DFT results

formula & case & functional & remark & Mo-Br separation at the saddle point for the dissociating bond [Å] & Br–B distance in the transition state, forming bond [Å] & abs(ν_imag) at the TS, rigid slab [cm^-1] & total net Bader charge of the adsorbed species in the TS geometry [e] & ΔE_ZPE‡ for the forward reaction [eV] \\
\hline
ALD surface step MoO2Br2* + B* → MoO2Br* + BBr* on Mo(321) with 16.2 nm⁻² of preadsorbed B & in-plane cell area 1.11 nm² & rev-vdW-DF2 & the search may have missed a lower arrangement of the layer & 4.30 & 2.54 & 88 & -1.58 & -0.05 \\